{"formula": "zinc-blende ZnS", "sg": "F-43m", "case": "Mo substituting for Zn, 1 in 16", "xc": "PBEsol", "substitutional energy [eV]": 3.6}
{"formula": "Si", "sg": "P21/m", "case": "substitutional gallium dopant (site 6 of 9), sublattice concentration 1/36", "xc": "PBEsol", "substitutional energy [eV]": 0.7}
{"formula": "MgRhZn intermetallic", "sg": "I4mm", "case": "lithium substitutional on magnesium, sublattice concentration 1/9", "xc": "PBEsol", "remark": "doubtful", "substitutional energy [eV]": 0.4}
{"formula": "LaNi2Ga", "sg": "R-3m", "case": "Co substituting for Ni, 1 in 16", "xc": "r²SCAN", "substitutional energy [eV]": 0.7}
{"formula": "Mg8LaZn4", "sg": "I4/mmm", "case": "Al substituting for Zn (site 1 of 2), 1 in 16", "xc": "LDA", "remark": "doubtful: it includes the strain energy of another functional's geometry", "substitutional energy [eV]": 0.1}
{"formula": "V6RhPt intermetallic", "sg": "Pm-3", "case": "iron substitutional on rhodium, sublattice concentration 1/4", "xc": "r²SCAN", "substitutional energy [eV]": 1.1}
{"formula": "YPt2Cu", "sg": "I4/mmm", "case": "Ta substituting for Y, 1 in 8", "xc": "HSE06", "remark": "doubtful", "substitutional energy [eV]": 0.8}
{"formula": "Sc2ZrGa2 intermetallic", "sg": "P4/mbm", "case": "silicon substitutional on gallium, sublattice concentration 1/12", "xc": "r²SCAN", "substitutional energy [eV]": -0.4}
{"formula": "cubic La2O3", "sg": "Ia-3", "case": "tungsten substitutional on lanthanum (site 1 of 2), sublattice concentration 1/16", "xc": "HSE06", "remark": "doubtful: it includes the strain energy of another functional's geometry", "substitutional energy [eV]": 7.0}
{"formula": "La2Rh4ZnGa3 intermetallic", "sg": "P-4m2", "case": "lithium substitutional on zinc, sublattice concentration 1/4", "xc": "r²SCAN", "substitutional energy [eV]": 0.4}
{"formula": "vanadium sulfide V5S8", "sg": "C2/m", "case": "rhenium substitutional on sulfur (site 1 of 3), sublattice concentration 1/16", "xc": "SevenNet-l3i5 (machine-learned potential)", "substitutional energy [eV]": 3.4}
{"formula": "CuAl6", "sg": "I4/mmm", "case": "Co substituting for Cu, 1 in 5", "xc": "SOGGA11", "substitutional energy [eV]": -0.8}